Calculated properties

BaCaMg2Sn2 (space group P-3m1) was studied in r²SCAN, where its ε$_2$^inter(3 eV) equals 16 and its ε$_2$^inter(5 eV) equals 5.0.
Within r²SCAN, IrZrB$_4$ (space group Pbam) is found to have an ε$_2$^inter(3 eV) of 13 and an ε$_2$^inter(5 eV) of 9.5.